RPBE predicts that W replacing Al at the coincidence-site interface joining the (110) face of NiAl to the (110) face of body-centred cubic Ta (one solute atom per 0.70 nm², matched at 2:3 surface cells, rotated by 0°, Ta strained by 0.1% and 0.1%) (remark: not checked against measurements; an idealized interface, with no sites tried inside the Ta) has an E_seg at the most stable segregation site, relative to a substitutional site in bulk NiAl (negative if bound) of -0.47 eV.